DFT results

1. gaseous MoCl5(SMe2), name: pentachloro(dimethyl sulfide)molybdenum: ωB97X-D3(BJ) maximum Hirshfeld atomic spin population for Cl 0.08, Hirshfeld spin population on the dimethyl sulfide ligand 0.01
2. O in place of one N atom 2.1 Å below the TiN(100) surface: rev-vdW-DF2 (remark: run without spin, though it may be magnetic) h_O above the clean-surface top atomic plane -2.15 Å, O displacement from the ideal lattice site 0.01 Å, d_min(O–Ti) 2.00 Å, net Bader charge of O -1.38 e, maximum displacement of the host atoms 0.11 Å